We ran PBEsol on HSE06 geometries on Ga on In's site next to N on O's site in bixbyite In2O3 (space group Ia-3) (charge +3, spin 1, on the In site with 6 O at a mean 2.19 Å, about C1 symmetry, nucleus: In with 5 O at 2.08 to 2.17 Å, 2.9 Å from the atom with the most spin) (remark: the ground state is unsure) and found that its quadrupole coupling eQVzz/h of ¹¹⁵In is 300 MHz and its net spin on the atom (in its Voronoi cell) is 0.013 electrons.